Calculated properties

## the aqueous cleavage of the Ge-O bond of Ge(OH)3-OSiH3 (a cluster model of SiGe's oxide) by acid hydrolysis with H3O⁺, 2 further explicit waters, etchant at 1 mol/L, associative path
r²SCAN-D4/SMD//B3LYP-D4 results
remark: this method missed its lab check; probably too high, as the hydronium must stay beside the bond
ΔG(separated reactants → reactant complex) at 25 °C: 20.5 kJ mol⁻¹
ΔG(INT1, adduct) at 25 °C relative to separated reactants: 34.4 kJ mol⁻¹
relative free energy of the second transition structure (H transfer) at 25 °C, with the sum of the isolated reactants set to zero: 50.3 kJ mol⁻¹
ΔG(IM2) relative to isolated reactants (adduct, T = 25 °C): 40.8 kJ mol⁻¹
Gibbs energy of the third activated complex (breaking of the Ge-O bond and transfer of H) minus that of the separated reactants at 25 °C: 47.0 kJ mol⁻¹
G_rel of the product complex (25 °C, reference: infinitely separated reactants): 34.6 kJ mol⁻¹

## α-alumina, interstitial iridium atom, charge -2, spin 1/2, about C1 symmetry, nucleus: O with 4 Al at 1.88 to 2.02 Å, 2.51 Å from the atom with the most spin
DD-PBE0 on HSE06 geometries results
remark: a lower, rearranged state exists
¹⁷O isotropic hyperfine coupling constant: -125 MHz
anisotropic ¹⁷O hyperfine coupling constant b (A∥ = a + 2b): -13.6 MHz
¹⁷O nuclear quadrupole coupling e²Qq/h: 1.77 MHz
Voronoi atomic spin population ρ: 0.107 electrons

## bare wurtzite ZnO(10-10), C atom (in C2H5S; bonded to 3 H and C) of reacted EtSH (split into C2H5S (on Zn) and H (on O)), coverage 0.75 per nm²
r²SCAN ΔSCF on r²SCAN+rVV10 geometries results
remark: its lab check passed, but had no case like this; other products may be lower
C 1s binding energy (referenced to the vacuum level of the adsorbate-free surface, calibrated to one measured line): 289.85 eV

## Ru(0001) with 1 ML of H in fcc sites, C atom (in C16H41HfN4, which has no bond to the surface; bonded to 2 H, N and C; C-N 1.46 Å, C-C 1.53 Å; one of 5 alike) of reacted Hf(NEt2)4 (turned into C16H41HfN4 (with H from the slab, with no bond to the surface)), surface coverage 0.63 nm⁻²
r²SCAN ΔSCF on r²SCAN+rVV10 geometries results
remark: its lab check passed, but had no case like this; other products may be lower; the hole is probably overscreened in this small cell; a charge-transfer final state, so the main line may lie higher
C 1s BE (vs. EF, one-point calibration to experiment): 286.67 eV

## ditantalum nitride (#162), C at a vacancy trap on the N sublattice, lowest in energy of the symmetry-distinct N sites, C–Ta coordination number 6
r2SCAN meta-GGA results
ħω_min of the three C normal modes (frozen host): 83 meV
C vibrational energy ħω (middle of three modes, frozen host lattice): 84 meV
highest C vibrational frequency ħω in the rigid-lattice approximation: 84 meV

## Si dangling bond (backed by three Si) with added NH2 near the interface of SiO2 on Si0.75Ge0.25(001) strained to Si, 0.8 angstroms inside the Si0.75Ge0.25 from interface 2
HSE06 hybrid DFT results
remark: one site in one model; the site was built around H, so may be tight; a lower structure may be missing; its depth differs with its charge; not checked against measurements
EB vs. free NH2 radical, positive if bound, constant charge 0: 3.43 eV
E_bind (> 0 for bound) with respect to free NH2•, EF at VBM(Si0.75Ge0.25): 3.43 eV
ΔEb (positive if bound) vs. free •NH2, EF = (E_VBM + E_CBM)/2 of Si0.75Ge0.25: 3.43 eV
binding energy relative to the gas-phase NH2 radical (positive when bound), Fermi energy at the CBM of Si0.75Ge0.25: 3.20 eV

## pristine GaAs(110), band of the torsion of CH3 bonded to N (one mode per cell) at the reacting site after the step SiMe3(NMe2) → SiMe3* + NMe2*, in-plane cell area of 1.4 nm²
rev-vdW-DF2 results
remark: the product may have lower forms
ω_harm: 305 cm^-1

## α-cristobalite SiO2(101) with 4.9 single silanols per nm², reaction O-SiH3* + MeOH → O-SiH2(OMe)* + H2 (co-reactant's ligand exchange; following O-H* + SiH3(NiPr2) → O-SiH3* + HNiPr2; the grafted Si is bonded to one O of the surface), 1.63 nm² cell
r²SCAN+rVV10 results
vacuum-referenced highest occupied level of the reacted slab once any volatile product has desorbed: -7.52 eV
lowest unoccupied orbital energy of the slab on the vacuum scale after the step, once any gaseous product has left: -1.24 eV
Δμ⊥ per cell after the step vs. the surface before it (positive outward, any gas product removed): 0.20 e Å

## a-GaZnO (Ga:Zn = 5:1), O atom (bonded to 3 Ga at 1.82 to 2.06 Å), pristine, quenched model 3
r2SCAN meta-GGA results
remark: such values missed their lab check; a learned potential made the glass
¹⁷O quadrupole coupling C_Q (eQV_zz/h): 5.57 MHz
EFG asymmetry parameter η: 0.36

## amorphous mixed oxide of indium, gallium and zinc in the atomic proportions 2:1:2, In atom (bonded to 5 O; 3.65 Å from the defect) at an O vacancy (charge +2; the missing O was bonded to 2 In, 1 Ga and 1 Zn; nearest metals Ga at 1.6 Å, Zn at 2.1 Å, In at 2.6 Å, In at 2.8 Å and Zn at 3.4 Å)
HSE06 on r²SCAN geometries results
remark: such values missed their lab check, which had only other elements; a learned potential made the glass
¹¹⁵In C_Q: -286 MHz

## the aqueous cleavage of the In-N bond of InF2(H2O)-NHIn(OH)2(H2O) (a cluster model of InN) by HF, 3 further explicit waters, etchant at 1 mol/L, a path on which the metal first binds the new group
r²SCAN-D4/SMD//B3LYP-D4 results
remark: this method missed its lab check; the change with temperature is unreliable; the metal has fewer neighbors than in many solids, so may react far more easily than its film; the metal may hold too few waters; ωB97M-V's barriers on metals are below measured ones; forms with a further bridge, which can be much lower, were left out
log10 of the per-bond transition state theory rate in s⁻¹ at 80 °C in 1 M etchant: 2.3

## clean β-Si3N4(0001) surface, W atom (in F3W; bonded to 3 F, and to 3 N of the surface) of the adsorbed product of the step WF5* → WF4* + F* (earlier: WF6 dissociates at its bond to F), surface coverage 0.67 nm⁻²
PBEsol ΔSCF on r²SCAN+rVV10 geometries results
remark: not checked against measurements; the surface is metastable, as it has a lower form; the product may have lower forms; less sure, as electrons probably drifted into a level that the hole pulls down; less sure for a transition metal in a compound
tungsten 4f7/2 core-electron binding energy shift (ΔCEBE) from W bonded to 6 F in gaseous WF6: -4.73 eV

## V_S–H pair near the amorphous Al2O3/1L MoS2 heterointerface, 1L-MoS2 side of interface 1, defect-interface separation 1.5 Å
TASK results
remark: one site in one model; shallow levels aren't counted; the passivant doesn't stay bonded at the defect; its depth differs with its charge
equilibrium charge state at EF = E_VBM of monolayer MoS2: 1 e
energetically most favourable defect charge with the Fermi level at the CB edge of a single MoS2 layer: -1 e

## pristine GaN (10-10) facet, I atom (in H2ISi; bonded to Si, and to Ga of the surface) of reacted SiH2I2 (split into H2ISi (on Ga and N) and I (on Ga)), surface coverage 1.01 nm⁻²
PBEsol ΔSCF on r²SCAN+rVV10 geometries results
remark: not checked against measurements; other products may be lower
I 3d5/2 core-level shift (CLS) from the line of I bound to Si in gas-phase SiH2I2: -1.13 eV

## amorphous mixed oxide of indium, gallium and zinc in the atomic proportions 5:1:3, In atom (bonded to 5 O; to 6 O without the defect; 2.35 Å from the defect) at an O vacancy (charge +2; the missing O was bonded to 2 In and 2 Zn; nearest metals Zn at 1.8 Å, Zn at 2.0 Å, In at 2.4 Å, In at 2.4 Å and Ga at 3.1 Å)
r2SCAN meta-GGA results
remark: not checked against measurements; a learned potential made the glass; includes a lasting rearrangement of the glass; without the cell's charged background, about 0.2 eV higher per unit of positive charge; with the core hole its sign may differ
In 1s XPS binding energy shift (initial-state approximation) referenced to the mean of all In sites in the defect-free film: 0.19 eV
defect-induced initial-state shift in the In 1s binding energy of the same atom: 0.06 eV

## In monomer at an A step (square microfacet) on Rh(111)
transition-state theory on r²SCAN+rVV10 with PBEsol's prefactor results
remark: this method missed its lab check on barriers; the slab's magnetism may be an artefact
on-terrace surface-diffusion hopping rate per path at 25 °C: 5.8e+10 s⁻¹

## amorphous mixed oxide of indium, gallium and zinc in the atomic proportions 3:2:1, Zn atom (neighbours O at 2.00, 2.05, 2.06 and 2.09 Å; H at 1.70 Å; nearest metal Ga at 3.07 Å; 1.7 Å from the defect) at interstitial H (charge -1; as H on metal; nearest metals Zn at 1.7 Å, Zn at 1.8 Å, Ga at 3.1 Å, Zn at 3.1 Å and Ga at 3.2 Å)
HSE06 ΔSCF on r²SCAN geometries results
remark: not checked against measurements; a learned potential made the glass; usually not the lowest form at this charge; without the cell's charged background, about 0.2 eV higher per unit of positive charge
core-electron binding energy shift ΔCEBE of Zn 2p from the Zn mean in the defect-free film: -0.42 eV

## gaseous RuH2Cl, name: chlorodihydridoruthenium
binary-encounter-Bethe (BEB) theory on G0W0 levels//ωB97X-D3(BJ) results
remark: not checked against measurements; a species has a lower, rearranged form
electron collisional ionisation rate coefficient in a Maxwellian plasma with kT_e = 2 eV: 4.7e-16 m³/s
electron collisional ionisation rate coefficient in a Maxwellian plasma with kT_e = 3 eV: 3.4e-15 m³/s
electron collisional ionisation rate coefficient in a Maxwellian plasma with kT_e = 5 eV: 2e-14 m³/s
electron collisional ionisation rate coefficient in a Maxwellian plasma with kT_e = 10 eV: 9e-14 m³/s

## monoclinic hafnium oxide, substitutional tellurium on the oxygen site, q = +2, 3-fold coordinated O site, host O–Hf bond lengths 2.04–2.14 Å
r2SCAN meta-GGA results
remark: such values missed their lab check
initial-state ΔEB(O 1s), defective minus perfect crystal, for a single atom 4.3 Å from the defect centre (lower signed value of 2 site types there): 0.68 eV
O 1s BE shift vs. defect-free bulk in the initial-state approximation (single atom 4.3 Å from the defect centre, higher-valued of 2 environments at this distance): 0.75 eV

## monoclinic zirconia (#14), fluorine–titanium complex (F_O–Ti_Zr), charge 0, spin 1/2, on the O site with 3 Zr at a mean 2.09 Å, about C1 symmetry, nucleus: Ti with 6 O at 2.03 to 2.27 Å and 1 F at 2.14 Å, part of the defect and with the most spin
PBEsol on HSE06 geometries results
remark: transition-metal guests' couplings missed their lab check; much of the isotropic part may be the PAW potential's error; the orbital term is left out, and may be large
⁴⁷Ti isotropic hyperfine coupling constant: 33.7 MHz

## Al(C2H5)I2 on the Al/Cu-terminated η2-CuAl(001) surface, with a the longest and b the shortest cell axis
detailed balance with unit sticking on r²SCAN+rVV10//rev-vdW-DF2 results
remark: the same calculation in rev-vdW-DF2 missed its lab check on binding energies
log10(kd/s⁻¹) for desorption at 200 °C: -7.3
log10(kd/s⁻¹) for desorption at 300 °C: -2.9
log10(kd/s⁻¹) for desorption at 400 °C: 0.1

## aqueous cleavage of the Si-C bond of Si(OH)2F-CH2SiH3 (a cluster model of SiC or SiCO) by two HF molecules, 3 extra explicit H2O, [preassociated etchant] = 1 M, associative mechanism
ωB97M-V/SMD//B3LYP-D4 results
remark: this method missed its lab check; the change with temperature is unreliable; B3LYP-D4 and ωB97M-V disagree, so the saddle may be misplaced
Gibbs free energy barrier at 80 °C (largest rise from the reactants or any preceding minimum): 148.7 kJ mol⁻¹
log10 k (Eyring, per bond, k in s⁻¹, 80 °C, 1 M preassociated etchant): -9.1

## a single Pt adatom on Nb(110)
GGA-PBEsol results
remark: the same calculation in r2SCAN+rVV10 missed its lab check on metal adatoms
adatom binding energy relative to the free atom (negative = bound): -7.207 eV

## amorphous InGaZnO4 (cooled at 270 K/ps), 15 O atoms (those within 4 Å of the defect) at an O vacancy with one H 2.1 Å away (charge -1; as H on metal; the missing O was bonded to 1 Ga and 3 Zn; the metals nearest to the vacant site are Ga at 1.7 Å, Zn at 1.8 Å, Zn at 2.0 Å, Zn at 2.6 Å and Zn at 2.7 Å)
r2SCAN meta-GGA results
remark: not checked against measurements; a learned potential made the glass; it may ionize in a larger cell; metals trap two of the electrons, and in HSE06 such forms are almost never as stable as charge +1; includes a lasting rearrangement of the glass; without the cell's charged background, about 0.2 eV higher per unit of positive charge
average defect-induced change in the initial-state O 1s binding energy of the same atoms: -0.07 eV

## SnO2 (P42/mnm), rutile-type structure, in shear on (010) along [001], other stresses relaxed
GGA-PBEsol results
remark: the same calculation in r2SCAN missed its lab check; another distortion may set in much earlier
theoretical strength in shear τth (first local maximum of the Cauchy stress): 20.9 GPa

## bilayer of GaSe-type In2SeTe (Se-In-In-Te from the bottom) midway between AbbA BaaB and AbbA CbbC stacking, stacking notation starts at the bottom, capitals mark anions
rev-vdW-DF2 results
remark: not checked against measurements; sensitive to the choice of valence shells
ΔE w.r.t. AbbA BaaB stacking: 16.22 meV per unit cell
perpendicular distance between facing atomic planes of neighbouring layers: 3.266 Å

## 5-layer stack of H-MoTe2 in AbA BcB AbA BcB CaC stacking, stacking notation starts at the bottom, capitals mark anions
DFT-LDA results
remark: not checked against measurements
lattice constant (fixed at the monolayer value): 3.465 Å
electrostatic potential of the top vacuum region relative to the bottom one: -139.8 mV
2D sheet polarization normal to the plane (positive toward the top): -1.238 pC/m

## ordered AlSb0.75As0.25 (#215), substitutional germanium on the antimony site, alloy with ordered site occupancies
HSE06 hybrid DFT results
remark: spin-orbit coupling matters here, and is left out; may be too deep; not checked against measurements
(0/−1) charge transition level above the VBM: 0.22 eV
(0/−1) charge transition level below the CBM: 1.20 eV

## (La, Ta) co-doped monoclinic Hf0.5Zr0.5O2 (P21/c) with 6.25% La and 6.25% Ta on the cation sites, in-plane cell vectors of the polar phase's (001) plane scaled by +2% biaxial strain, own orientation of lowest energy, one special quasi-random Hf14Zr14La2Ta2O64 cell
r²SCAN+rVV10 results
mean Z* of La: 4.32 e
mean Z* of Hf: 5.21 e
mean Z* of Zr: 5.27 e
mean Z* of Ta: 6.30 e
mean Z* of O: -2.63 e

## 2H-WS2 (P63/mmc) substitutionally doped with chlorine to 3.7×10²⁰ cm⁻³ (1% of the sulfur sites), bulk layered material, dopants in the neutral charge state, periodically repeated, pristine-host r2SCAN+rVV10 cell, Cs (m) point symmetry at the dopant site, without SOC
TASK on r²SCAN+rVV10 geometries results
remark: not checked against measurements; another form is close in energy, and other methods may prefer it
change in VBM energy due to doping, with the host atom cores as reference: -0.008 eV
valence-band-edge spectral weight after doping: 99 %
proportion of the VBM wavefunction residing on Cl: 0.1 %
difference in valence band edge energy between spin channels (minority minus majority): 0.012 eV
EC(doped) − EC(undoped) with the host cores aligned: -0.037 eV
conduction-band-edge spectral weight after doping: 75 %

## amorphous mixed oxide of indium, gallium and zinc in the atomic proportions 3:1:1, H atom (of a hydroxyl; nearest O at 0.984 and 1.93 Å; its O has Ga at 1.92 Å (which has 6 O), Zn at 2.03 Å (5 O), In at 2.59 Å (6 O)) at interstitial H (charge +1; as a hydroxyl; nearest metals Ga at 2.4 Å, Zn at 2.4 Å, Zn at 2.7 Å, In at 3.0 Å and In at 3.2 Å)
HSE06 on r²SCAN geometries results
remark: such values missed their lab check, which had only other elements; a learned potential made the glass
²H quadrupole coupling constant C_Q: 0.242 MHz
EFG asymmetry parameter η: 0.07

## 2H-MoS2 (P63/mmc), Cl on S's site next to N on S's site, 2H polytype, at the measured lattice, charge 0, atom: Cl with 3 Mo at 2.52 Å, 1 N at 2.75 Å and 6 S at 3.18 to 3.19 Å, part of the defect
r2SCAN meta-GGA results
QTAIM atomic charge of Cl in the ground state: -0.49 e